Simulation summary

When RbKMgF4 [I4mm] is calculated with PBE0, the calculated direct gap Eg^dir is 9.44 eV, the density ρ is 3.37 g/cm^3 and the decomposition energy (negative if stable) is 4 meV/atom.

We ran r2SCAN on gamma-yttrium disilicate and found that its density ρ is 4.05 g/cm^3, its decomposition energy (negative if stable) is -22 meV/atom and its E_coh is 6.91 eV/atom. Measurements on it find a density of 4.04 g/cm³ (γ, theoretical (X-ray) density).

When Li2AlRhS4 [P-3m1] is calculated with r2SCAN, the V/N is 16 Å3/atom.

We ran r2SCAN on YPt3B [P4mm] and found that its net magnetic moment μ is 0.0 μB/atom.

When Ca4VO5 [R-3m] is calculated with r2SCAN+U, the density ρ is 3.76 g/cm^3 and the decomposition energy (negative if stable) is 18 meV/atom.

When MnNbF6 [Fm-3m] is calculated with r2SCAN+U+rVV10, the highest magnetic moment on any atom is 4.23 μB, the saturation magnetization is 0.00 T and the energetic preference for ferromagnetism over the lowest-lying alternative ordering is -11 meV per magnetic atom.

We ran r2SCAN+rVV10 on CsNaCoI4 [Pnma] and found that its V/N is 42 Å3/atom.

We ran r2SCAN on Cd3MnS4 [P-43m] and found that its net magnetic moment μ is 0.0 μB/atom.

We ran r2SCAN+rVV10 on KOH·2H2O [Pmm2] and found that its density ρ is 2.01 g/cm^3, its decomposition energy (negative if stable) is 38 meV/atom and its E_coh is 3.57 eV/atom.

When Mn2CoCuSb2 [R3m] is calculated with r2SCAN, the net magnetic moment μ is 1.3 μB/atom.

When CaLaIO6 [P-31c] is calculated with PBE, the density ρ is 4.90 g/cm^3, the decomposition energy (negative if stable) is -69 meV/atom and the E_coh is 4.79 eV/atom.

We ran r2SCAN+U on Cs2MnO3 [Cmcm] and found that its density ρ is 5.32 g/cm^3.

We ran r2SCAN on LuSeF [I4/mmm] and found that its E_f is -3.1 eV/atom.

When UMn4B4 [Immm] is calculated with r2SCAN, the E_f is -0.3 eV/atom.

We ran PBE on La4Mg2PtGe3 [Immm] and found that its V/N is 26 Å3/atom.

When rhombohedral lanthanum gallate [R-3c] is calculated with HSE06, the calculated band gap is 5.5 eV. When LaGaO3 (orthorhombic perovskite, Pnma) is measured, the band gap is 4.4 eV.